DFT results

Within rev-vdW-DF2, the reaction Ru(chd)(CO)2* → Ru(CO)2* + chd* on Ru(10-11) (chd: 1,3-cyclohexadiene) (remark: this method puts whole depositions too far uphill) is found to have a ΔE of reaction with adsorbates at infinite separation of -0.50 eV.
Within optB88-vdW//rev-vdW-DF2, decomposition of surface-bound BH2OC(CH3)(CHC(CH3)(O)) to adsorbed acetylacetonate and adsorbed BH2 on molybdenum (111) (acac: acetylacetonate) (remark: not checked against measurements) is found to have a ΔE of reaction with adsorbates at infinite separation of -0.79 eV.